DFT results

tetragonal ordered CuGa0.5Al0.5Te2 (I-4), gap: HSE06, wavelength: 589, thickness: 500 by an independent-particle absorption spectrum (r2SCAN+rVV10, shifted to HSE06's gap) -> calculated absorption onset relative to the band gap 0.19 eV, refractive index at 589 nm 3.64, refractive-index anisotropy at 589 nm 0.042